Simulation summary

Task: estimate the r²SCAN+rVV10 result for IrIn6Sb2 (P-62m).
Answer: formation energy -0.10 eV per atom

Q: What does r2SCAN give for Ti<sub>5</sub>NbAl<sub>4</sub> (No. 123)?
A: The permittivity at 633 nm (ε1) is -1.9 and the permittivity at 633 nm (ε2) is 25.